crystal  case  functional  remark  result
•N≡Al3 dangling bond with an added F, near the interface of Al₂O₃ on Al₀.₂₅Ga₀.₇₅N(0001)  1.3 Å into the Al0.25Ga0.75N from interface 2, the N face, (000-1), of Al0.25Ga0.75N against Al2O3  r2SCAN  one site in one model; a lower structure may be missing; the passivant doesn't stay bonded at the defect; the defect moves or rebonds away from this site; the same calculation in HSE06 missed its lab check  transition level above valence band of Al0.25Ga0.75N (0/-1) 0.71 eV; transition level above valence band of Al0.25Ga0.75N (-1/-2) 1.48 eV
Al_Si near the interface of the SiO₂-capped polar faces of Al₀.₂₅Ga₀.₇₅N  5.7 Å into the amorphous SiO2 from interface 2, the N face, (000-1), of Al0.25Ga0.75N against SiO2, at a site bonded to 4 O  HSE06  one site in one model; includes a wider rearrangement of the stack; involves a charge at which the stack's own anions bond to each other; not converged with the cell's size; this method missed its lab check  transition level above valence band of Al0.25Ga0.75N (+2/0) 0.59 eV; transition level below conduction band of Al0.25Ga0.75N (+2/0) 3.13 eV; transition level above valence band of amorphous SiO2 (+2/0) 1.42 eV; transition level below conduction band of amorphous SiO2 (+2/0) 6.05 eV